According to r2SCAN meta-GGA, triclinic Ni6Pt5 (space group No. 1) has a mean atomic volume of 13.0 Å^3/atom. According to r2SCAN meta-GGA, monoclinic Sr2Ag2O3 (space group No. 9) has a mean atomic volume of 19.1 Å^3/atom. At the r2SCAN+rVV10 level, La2PdAg2Bi4 (space group P21/m) shows a mean atomic volume of 26.4 Å^3/atom. At the r2SCAN meta-GGA level, K3LiGe4 (space group Pnma) shows a mean atomic volume of 29.8 Å^3/atom. At the r2SCAN meta-GGA level, SrCo2NbN3 (space group P1) shows a mean atomic volume of 12.7 Å^3/atom. At the r2SCAN+rVV10 level, triclinic LaBiRuO5 (space group No. 2) shows a mean atomic volume of 13.6 Å^3/atom. At the r2SCAN meta-GGA level, monoclinic SrBi2NiSe5 (space group No. 14) shows a mean atomic volume of 26.4 Å^3/atom. At the r2SCAN+rVV10 level, Pr2Cd3Sb4 (space group I4/mmm) shows a mean atomic volume of 31.3 Å^3/atom.